Within r2SCAN+rVV10, the band of the O-H stretch of hydrogen-bonded OH bonded to Si (3 modes per cell) at the reacting site before the step O-H* + HfCl4 → O-HfCl3* + HCl on hydroxylated α-quartz SiO2(10-10) with 7.6 vicinal Si–OH per nm² (1.3 nm² cell) is found to have an average bond length for the stretching mode of 0.981 Å, a Cartesian force constant of the bonded pair projected onto the bond axis of 40.5 eV/Å² and a d(H···O) of 1.74 Å.